At the r2SCAN level, Ca2Rh4InSn3 (P-4m2, no. 115) shows an electrons per atom (filled shells, Sn 5s) of 1.4, a band centre from the Fermi level (filled shells, Sn 5s) of -7.95 eV, an electrons per atom (filled shells, Sn 5p) of 2.8 and a band centre from the Fermi level (filled shells, Sn 5p) of -3.17 eV. At the r2SCAN + SOC level, MgVAsO6 (P-31c, no. 163) shows a valence spin splitting of 0.00 meV, a valence spin splitting coefficient α of 0.00 eV Å, a conduction spin splitting of 0.00 meV and a conduction spin splitting coefficient α of 0.00 eV Å. At the r2SCAN level, Ca2MnNi4As3 (P-4m2, no. 115) shows a nearest neighbours (Ni–As) of 2.33 Å, a nearest neighbours (Mn–Ni) of 2.40 Å and a nearest neighbours (Ca–As) of 3.05 Å. At the r2SCAN level, MgZr5Zn6 (Immm) shows a mean Bader charge (Mg) of 1.55 e, a mean Bader charge (Zr) of 1.10 e and a mean Bader charge (Zn) of -1.17 e. According to r2SCAN, Au3Si (Pmmn, no. 59) has an electrons per atom (filled shells, Au 5d) of 9.6, a band centre from the Fermi level (filled shells, Au 5d) of -4.96 eV, an electrons per atom (filled shells, Si 3p) of 2.9 and a band centre from the Fermi level (filled shells, Si 3p) of -4.68 eV. According to r2SCAN, CaNi5Si2 (Immm) has a computed band gap of 0.0 eV. At the r2SCAN+U+rVV10 level, Tl3CdMn2Cl9 (P-3m1) shows a volume of 26 Å³/atom. At the r2SCAN level, LaRh2Si2 (P4/nmm, no. 129) shows an energy of formation of -1.1 eV/atom.